Simulation summary

At the rev-vdW-DF2 level, Ti(CH3)CpCl2 adsorbed on Al-terminated γ-TiAl(110) shows a d<sub>max</sub>(Ti-Cl) within the adsorbate of 2.44 Å. According to rev-vdW-DF2, Ti(N(CH3)2)2(NH2)Cl2 adsorbed on N/Ti-terminated TiN(100) has a d<sub>max</sub>(Ti-Cl) within the adsorbate of 2.46 Å.